First-principles data

r2SCAN+rVV10 predicts that S-adsorbed Au(100) (θ = 11.9 S/nm², initially adsorbate-free surface) (1.34 nm² cell) (remark: a rebuilt layer, which a real surface needn't reach; from a provisional projection) has a mean ICOHP before the modification step for the back bonds to gold that remain intact, at a lifted surface gold atom bonded to 2 of the added sulfur atoms of -0.74 eV and an average ICOHP of the intact back bonds to Au after modification, for a lifted surface Au atom bonded to 2 added S of -0.46 eV.